First-principles data

the aqueous cleavage of the Si-O bond of SiH-O at a corner of the cage Si4O6, whose other corners bear H (a cluster model of hydrogen silsesquioxane) by HF2⁻ (explicit solvation by 3 further H2O, 1 mol dm⁻³ etchant, by an associative mechanism) was studied in ωB97M-V/SMD//B3LYP-D4 (remark: this method missed its lab check), where its ΔG(separated reactants → reactant complex) at 25 °C equals 29.5 kJ/mol, its free energy of the adduct intermediate relative to the isolated reactants at 25 °C equals 2.1 kJ/mol, its Gibbs free energy of TS2 (Si–O bond cleavage) relative to the separated reactants at 25 °C equals 10.4 kJ/mol and its G_rel of the product complex (25 °C, reference: infinitely separated reactants) equals -72.5 kJ/mol.
Within r2SCAN with semicore states, an O atom (bonded to 2 In and 1 Ga at 1.84 to 2.15 Å) in amorphous InGaZnO4 of low density (4.75 g/cm³) (defect-free, quenched sample 2) (remark: such values missed their lab check; a learned potential made the glass) is found to have a C_Q(¹⁷O) of 5.75 MHz.
Within ωB97X-D3(BJ), the gas-phase reaction CH3C(O)OH + Si(O)(OSiH3)3 → CH2C(O)OH + Si(OH)(OSiH3)3 (second reactant: a molecular model of a non-bridging oxygen, which is an Si-O radical; surface modeled: silica) is found to have an entropy change of the reaction at 298 K and 1 bar of -13.0 J/(mol K) and a change in zero-point energy on reaction of -4.2 kJ/mol.
An O atom (bonded to 2 In and 1 Ga; 2.25 Å from the defect) at an O vacancy holding two H (charge +2; as one H on metal and a hydroxyl; the missing O was bonded to 2 In, 1 Ga and 1 Zn; nearest metals Ga at 1.8 Å, In at 2.2 Å, Zn at 2.5 Å, In at 2.5 Å and In at 3.6 Å) in non-crystalline In–Ga–Zn oxide with [In]:[Ga]:[Zn] = 2:3:1 was studied in LAK on r2SCAN geometries (remark: such values missed their lab check; a learned potential made the glass), where its C_Q(¹⁷O) equals 5.04 MHz.
Within CCSD(T) with measured sublimation enthalpies and rev-vdW-DF2's formation energy of the solid, the reaction Ru(acac)2(CO)2(g) + 6 Al(C2H5)3(g) → RuAl6(s) + 2 CH3CCC(CH3)O(g) + 11 C2H4(g) + 7 C2H6(g) + 2 CO(g) + H2(g) + 2 H2O(g) (acac: acetylacetonate) is found to have a change in enthalpy on reaction, ΔH, at 298 K of 6.05 eV.
Within r2SCAN on HSE06 geometries, the (C_i + Au_Si) complex in Si (charge 0, spin 3/2, about Cs symmetry, nucleus: Si with 1 C at 1.83 Å, 3 Si at 2.32 to 2.50 Å and 1 Au at 2.48 Å, 1.83 Å from the atom with the most spin) (remark: a state with opposed spins is lower; the ground state is unsure; the isotropic part lacks core polarization) is found to have an A_iso(²⁹Si) of 10.1 MHz and an anisotropic HF interaction constant b for ²⁹Si (defined by A∥ = a + 2b) of -5.57 MHz.
Within RPBE//r2SCAN+rVV10, the reaction Ga(acnac)* + F* + Hacnac(g) → Ga(acnac)2* + HF(g) (acnac = 4-iminopent-2-en-2-olate) at a top Ga atom (originally bonded to 3 F and 2 O) on fluorinated β-Ga2O3(010) with 11.6×10¹⁴ F/cm² (lateral cell area of 1.37 nm²) (remark: not checked against measurements; a state may be metastable; the surface is metastable, as it has a lower form) is found to have a reaction energy of the ligand's uptake of 0.92 eV.
Within r2SCAN+rVV10, a 5-atom Cu cluster on monolayer 1T-SnS2 (unreacted with the surface) (remark: this method missed its lab check; rests on an intact structure that is metastable against reacting with the surface; the flat form may be barely stable, or a saddle; the flat form isn't level) is found to have an energy of the heaped or upright form less the flat-lying form of -0.34 eV.
Within detailed balance with unit sticking on r2SCAN+rVV10//rev-vdW-DF2, Ru(dmbd)(CO)3 adsorbed on Ru(10-15) (dmbd: 2,3-dimethylbutadiene) (remark: the same calculation in rev-vdW-DF2 missed its lab check on binding energies) is found to have a common logarithm of the desorption rate coefficient k_des in s⁻¹ at 200 °C of -29.8, a common logarithm of the desorption rate coefficient k_des in s⁻¹ at 300 °C of -21.0 and a common logarithm of the desorption rate coefficient k_des in s⁻¹ at 400 °C of -14.8.
Within LDA on rescaled PBEsol geometries, the (9 9 -2) face of Ta in Im-3m, No. 229 (unreconstructed (110) vicinal) (remark: not checked against measurements) is found to have a γ_surf of 2.83 J/m2.
gaseous SiCl2(thf)⁻ (doublet, in loosely held pieces, anion of: dichloro(tetrahydrofuran)silicon) was studied in ωB97X-D3(BJ), where its Hirshfeld charge of the silicon atom equals -0.21 e, its q_Hirshfeld per Cl atom equals -0.32 e, its Hirshfeld ρs(Si) equals 0.78 and its Hirshfeld atomic spin population of each Cl equals 0.08.
HfO2 with the tetragonal P42/nmc structure (epitaxial constraint: polar phase (011), biaxial strain -3%, orientation chosen by lowest energy for this phase) was studied in HSE06 on r2SCAN+rVV10 geometries (remark: not checked against measurements; the tetragonal cell is distorted, and is tetragonal only on average), where its E_HOMO − E_HOMO(polar Pca2_1 film), anion-aligned equals -0.25 eV and its E_CBM − E_CBM(polar Pca21 film), aligned at the anions equals 0.01 eV.
Within rev-vdW-DF2, Ti lattice-matched in-plane to an W(110) substrate (remark: the same calculation in r2SCAN+rVV10 missed its lab check on wetting) is found to have a differential formation energy per atom of monolayer 1, unstrained bulk metal reference (wetting if negative) of -0.69 eV, a ΔE per atom for adding monolayer 2 from unstrained bulk metal of 0.06 eV, a ΔE per atom for adding monolayer 3 from unstrained bulk metal of 0.07 eV, a difference in surface energy between the 1 ML-covered and clean substrate, film atoms referenced to the bulk metal of -1.55 J/m2, an average energy per atom to desorb the whole first monolayer as free atoms of 6.07 eV and a burial energy per atom of the first monolayer, below the substrate's top layer of 0.39 eV.
An In atom (bonded to 6 O; 3.06 Å from the defect) at interstitial H (charge -1; as H on metal; nearest metals In at 1.8 Å, In at 2.1 Å, In at 3.1 Å, In at 3.5 Å and In at 3.7 Å) in amorphous In-Ga oxide (In:Ga = 3:1) was studied in r²SCAN (remark: such values missed their lab check, which had only other elements; a learned potential made the glass; usually not the lowest form at this charge), where its C_Q (e²qQ/h) of ¹¹⁵In equals 159 MHz and its ηQ equals 0.57.
The reaction [C2H3O2]* + AlMe3 → Me* + [C2H3O2]AlMe2 (AlMe3 = trimethylaluminium) at a full inhibitor layer of acetic acid (bound by AcOH + OH* → C2H3O2* + H2O; 3.4 per nm²), less one molecule per cell, on amorphous SiO2 with 4.1 OH per nm² (1.45 nm² cell) was studied in ωB97M-V//r2SCAN+rVV10 (remark: not checked against measurements; from a constrained structure, not a true saddle; one patch of a glass that a learned potential made; the slab has a lower form), where its apparent activation energy relative to the separated reactants equals -0.01 eV and its activation barrier from the adsorbed state equals 1.09 eV.
polar o-ZrO2 with 18.8% of the cations replaced by Al and 4.69% of the O sites left vacant as compensation (zero external stress, random alloy modelled by one Zr26Al6O61 SQS) was studied in HSE (remark: not checked against measurements; the polar phase is strongly distorted), where its unit-cell dimension a equals 5.220 angstrom, its lattice constant b equals 5.001 angstrom and its unit-cell dimension along the c axis equals 5.051 angstrom.